DFT results

Formula & Symmetry & Functional & Result \\
\hline
LaZnSbO & P4/nmm, tetragonal & PBE+D3(BJ) & calculated gap between the highest occupied and lowest unoccupied levels 0.029 eV \\
CsTiI₂Cl & P4/mmm, tetragonal & DFT (PBEsol) & mean atomic volume 33.0 Å³/atom \\